DFT results

r2SCAN meta-GGA gives ScPd$_2$Si (space group Cmcm, No. 63) a bulk elastic modulus of 151 GPa.

r2SCAN meta-GGA predicts that Mg$_5$Pd$_2$Ga$_5$ (space group C2/m, No. 12) has a bulk elastic modulus of 71 GPa.